{"formula": "SiI2(ads) on CoSi2(110) with Co/Si termination", "xc": "rev-vdW-DF2", "remark": "an adsorbate has partly split", "minimum bond length from adsorbed-species iodine to surface cobalt [Å]": 2.60, "shortest Si(adsorbate)–Si(surface) bond length [Å]": 2.47, "minimum bond length from adsorbed-species silicon to surface cobalt [Å]": 2.54, "longest I–Si bond in the adsorbed species [Å]": 3.06}